Computed values

Calculations on gaseous ZrPhCl3⁺ (doublet, cation of: trichloro(phenyl)zirconium) with ωB97X-D3(BJ) yield a ZPVE of 2.540 eV.

With ωB97X-D3(BJ), we obtain for gaseous CCl3I⁻ (doublet, anion of: trichloroiodomethane) a ZPVE of 0.200 eV, a lowest vibrational frequency in the harmonic approximation of 79 1/cm and a highest vibrational frequency in the harmonic approximation of 802 1/cm.

Calculations on gaseous ZnCl(acac)⁺ (doublet, cation of: (acetylacetonato)chlorozinc) with ωB97X-D3(BJ) yield a ZPVE of 3.062 eV.

Calculations on gaseous GeF3⁺ (singlet, cation of: trifluorogermyl radical) with ωB97X-D3(BJ) yield a ZPVE of 0.202 eV.

With ωB97X-D3(BJ), we obtain for gaseous MoO⁻ (quartet, anion of: molybdenum monoxide) (remark: a ground state's spin is unsure) a ZPVE of 0.059 eV and a harmonic vibrational frequency of 958 1/cm.

Calculations on gaseous AgCl(PMe3)⁺ (doublet, cation of: chloro(trimethylphosphine)silver) with ωB97X-D3(BJ) yield a ZPVE of 3.163 eV.

With ωB97X-D3(BJ), we obtain for gaseous [(InF3)2]⁺ (doublet, rearranged, cation of: indium trifluoride dimer) a ZPVE of 0.340 eV, a lowest vibrational frequency in the harmonic approximation of 24 1/cm and a highest vibrational frequency in the harmonic approximation of 702 1/cm.

Calculations on gaseous SiF3(OtBu)⁻ (doublet, in loosely held pieces, anion of: (tert-butoxy)trifluorosilane) with ωB97X-D3(BJ) yield a ZPVE of 3.524 eV.

With ωB97X-D3(BJ), we obtain for gaseous AlMe(NMe3) (name: methyl(trimethylamine)aluminium) a ZPVE of 4.309 eV.

With ωB97X-D3(BJ), we obtain for gaseous IrO(OH)⁺ (doublet, cation of: hydroxooxoiridium) a ZPVE of 0.444 eV, a lowest vibrational frequency in the harmonic approximation of 41 1/cm and a highest vibrational frequency in the harmonic approximation of 3769 1/cm.

With ωB97X-D3(BJ), we obtain for gaseous InMe(NEt2)⁻ (singlet, anion of: (diethylamido)(methyl)indium) a ZPVE of 4.660 eV.

Calculations on gaseous HfCl3Br (name: bromotrichlorohafnium) with ωB97X-D3(BJ) yield a ZPVE of 0.121 eV, a lowest vibrational frequency in the harmonic approximation of 83 1/cm and a highest vibrational frequency in the harmonic approximation of 405 1/cm.

With ωB97X-D3(BJ), we obtain for gaseous AsH2(OEt)⁻ (doublet, anion of: ethoxyarsine) (remark: the ion is at best metastable) a ZPVE of 2.238 eV.

With ωB97X-D3(BJ), we obtain for gaseous IrHCl⁻ (triplet, anion of: chlorohydridoiridium) a ZPVE of 0.191 eV.

Calculations on gaseous AlCl(NMe2)⁺ (singlet, cation of: chloro(dimethylamido)aluminium) with ωB97X-D3(BJ) yield a ZPVE of 2.313 eV.

Calculations on gaseous MnMe2⁻ (quintet, anion of: dimethylmanganese) with ωB97X-D3(BJ) yield a ZPVE of 1.802 eV.

With ωB97X-D3(BJ), we obtain for gaseous BMe2(O2CH)⁺ (doublet, cation of: (formato)dimethylborane) a ZPVE of 2.727 eV.

Calculations on gaseous Ta(NtBu)F2⁻ (singlet, anion of: (tert-butylimido)difluorotantalum) with ωB97X-D3(BJ) yield a ZPVE of 3.526 eV.

Calculations on gaseous BCpCl2⁻ (doublet, anion of: dichloro(cyclopentadienyl)borane) with ωB97X-D3(BJ) yield a ZPVE of 2.383 eV.

With ωB97X-D3(BJ), we obtain for gaseous AsH⁺ (doublet, cation of: arsenic monohydride) a ZPVE of 0.140 eV and a harmonic vibrational frequency of 2260 1/cm.

With ωB97X-D3(BJ), we obtain for gaseous NEt3 (name: triethylamine) a ZPVE of 5.648 eV.

With ωB97X-D3(BJ), we obtain for gaseous TaCl4(OPh)⁻ (doublet, anion of: tetrachloro(phenoxo)tantalum) a ZPVE of 2.713 eV.

With ωB97X-D3(BJ), we obtain for gaseous HfCl4(CO)⁻ (doublet, anion of: carbonyltetrachlorohafnium) a ZPVE of 0.310 eV, a lowest vibrational frequency in the harmonic approximation of 24 1/cm and a highest vibrational frequency in the harmonic approximation of 1999 1/cm.

With ωB97X-D3(BJ), we obtain for gaseous WO2Br2⁺ (doublet, cation of: dibromodioxotungsten) a ZPVE of 0.198 eV, a lowest vibrational frequency in the harmonic approximation of 85 1/cm and a highest vibrational frequency in the harmonic approximation of 1047 1/cm.